Calculated properties

DFT (r2SCAN) predicts that cubic BiK2NpO6 in #225 has a highest NQR line (O) of 1.11 MHz.

DFT (r2SCAN) gives Sr2InTaO6 in Fm-3m a highest NQR line (O) of 0.438 MHz.

r2SCAN+rVV10 predicts that tetragonal I4LiTl in #82 has a highest NQR line (I) of 315 MHz.

r2SCAN+U predicts that Sr2MnFeO6 in Fm-3m has a highest NQR line (O) of 2.11 MHz.

DFT (r2SCAN) gives cubic Br2Cl6Li6Mg in #225 a highest NQR line (Cl) of 0.522 MHz.

r2SCAN+U gives cubic O6PuRa2Sc in #225 a highest NQR line (O) of 0.436 MHz.

r2SCAN+rVV10 predicts that trigonal BiCaCl6Li in #163 has a highest NQR line (Cl) of 9.96 MHz.

r2SCAN+rVV10 gives rhombohedral Cl6KLi2Sb in #148 a highest NQR line (Cl) of 8.74 MHz.